Calculations on Ir8ZnAl7 in No. 221 (spin-orbit: if heavy) with the bands' velocities (r2SCAN, with PBEsol's spin-orbit correction) yield a r2SCAN plasma frequency of 4.30 eV.
With r²SCAN, we obtain for ScZr2N3 in No. 71 a r2SCAN plasma frequency of 6.94 eV, an electrical resistivity of a square nanowire 8 nm wide at 300 K (r2SCAN) of 20.2 μΩ·cm, a phonon contribution to the resistivity at 77 K (Ziman formula, r2SCAN meta-GGA) of 0.82 μΩ·cm, a Drude relaxation time at 300 K (r2SCAN) of 7.8 fs, a temperature coefficient of the phonon-limited resistivity at 300 K of 0.462 % per K and a resistivity anisotropy ρ_max/ρ_min (r2SCAN) of 1.42.
Calculations on Ir3In3Ge4 in Im-3m (spin-orbit: if heavy) with the bands' velocities (r2SCAN, with PBEsol's spin-orbit correction) yield a r2SCAN plasma frequency of 2.94 eV.
Calculations on fluorite-type praseodymium dihydride with r²SCAN yield a r2SCAN plasma frequency of 4.25 eV, an electrical resistivity of a square nanowire 8 nm wide at 300 K (r2SCAN) of 35.2 μΩ·cm, a phonon contribution to the resistivity at 77 K (Ziman formula, r2SCAN meta-GGA) of 3.82 μΩ·cm, a Drude relaxation time at 300 K (r2SCAN) of 12.3 fs, a temperature coefficient of the phonon-limited resistivity at 300 K in r2SCAN of 0.389 % per K and a resistivity anisotropy ρ_max/ρ_min (r2SCAN) of 1.00.
With the bands' velocities (r2SCAN, with PBEsol's spin-orbit correction), we obtain for Hf2SnB in No. 194 (spin-orbit: if heavy) a r2SCAN plasma frequency of 4.20 eV.
With the bands' velocities (r2SCAN, with PBEsol's spin-orbit correction), we obtain for Mg4PtCu in No. 97 (spin-orbit: if heavy) a r2SCAN plasma frequency of 6.01 eV.
With the bands' velocities (r2SCAN, with PBEsol's spin-orbit correction), we obtain for PtCu7 in No. 225 (spin-orbit: if heavy) a r2SCAN plasma frequency of 5.84 eV.
With the bands' velocities (r2SCAN, with PBEsol's spin-orbit correction), we obtain for AcMg2Cd4 in No. 139 a r2SCAN plasma frequency of 4.37 eV.
With r²SCAN, we obtain for TbPd2PtB in No. 99 a r2SCAN plasma frequency of 4.22 eV, an electrical resistivity of a square nanowire 8 nm wide at 300 K (r2SCAN) of 32.6 μΩ·cm, a phonon contribution to the resistivity at 77 K (Ziman formula, r2SCAN meta-GGA) of 2.05 μΩ·cm, a Drude scattering time τ at 300 K of 23.7 fs, a temperature coefficient of the phonon-limited resistivity at 300 K in r2SCAN of 0.377 % per K and a resistivity anisotropy ρ_max/ρ_min (r2SCAN) of 1.51.
Calculations on Dy2Zn17 in No. 166 with r²SCAN yield a r2SCAN plasma frequency of 4.46 eV, an electrical resistivity of a square nanowire 8 nm wide at 300 K (r2SCAN) of 37.3 μΩ·cm, a phonon contribution to the resistivity at 77 K (Ziman formula, r2SCAN meta-GGA) of 3.08 μΩ·cm, a Drude relaxation time at 300 K (r2SCAN) of 14.5 fs, a temperature coefficient of the phonon-limited resistivity at 300 K in r2SCAN of 0.352 % per K and a ratio of the resistivity along the least conductive direction to that along the most conductive of 1.15.
Calculations on Zr5Si4 in No. 92 with r²SCAN yield a r2SCAN plasma frequency of 2.25 eV, an electrical resistivity of a square nanowire 8 nm wide at 300 K (r2SCAN) of 95.2 μΩ·cm, a phonon contribution to the resistivity at 77 K (Ziman formula, r2SCAN meta-GGA) of 10.00 μΩ·cm, a Drude relaxation time at 300 K (r2SCAN) of 11.7 fs, a temperature coefficient of the phonon-limited resistivity at 300 K in r2SCAN of 0.384 % per K and a resistivity anisotropy ρ_max/ρ_min (r2SCAN) of 2.21.
With r²SCAN, we obtain for Pd3Au2Cd in No. 164 a r2SCAN plasma frequency of 5.39 eV, an electrical resistivity of a square nanowire 8 nm wide at 300 K (r2SCAN) of 10.5 μΩ·cm, a phonon contribution to the resistivity at 77 K (Ziman formula, r2SCAN meta-GGA) of 0.79 μΩ·cm, a Drude scattering time τ at 300 K of 44.1 fs, a temperature coefficient of the phonon-limited resistivity at 300 K in r2SCAN of 0.345 % per K and a resistivity anisotropy ρ_max/ρ_min (r2SCAN) of 1.07.